Calculated properties

Crystal, System, Method, Remark, ALD window upper limit (scan range 50–400 °C) [°C]
"three-step thermal ALD of Ir on the Ir(111) surface with sequential IrCl(CO)3, NH3 and H2 exposures", "doses: 10 Pa for 2 s then 100 Pa for 10 s then 100 Pa for 10 s, with 5 s purges", a mean-field microkinetic model on rev-vdW-DF2 (worse than guessing on published processes), "this model missed its lab check; the model has no sink for the precursor's carbon, so any that stays limits growth; no sign that the precursor is stable", 225
deposition of rhodium on Rh(111) by thermal ALD cycles of Rh(CF3COCHCOCF3)(CO)2/HI/H2, "doses: 10 Pa for 2 s then 100 Pa for 10 s then 100 Pa for 10 s, with 5 s purges, hfac: hexafluoroacetylacetonate", a mean-field microkinetic model on rev-vdW-DF2 (worse than guessing on published processes), "this model missed its lab check; the model has no sink for the precursor's carbon, so any that stays limits growth; no sign that the precursor is stable; the precursor may go on decomposing, so the real window may end far lower; the film may be impure; by-products leave only because the model's crowding weakens their binding; the window has gaps; near this end, the outcome rests on a by-product's vapour pressure, which is very unsure", 400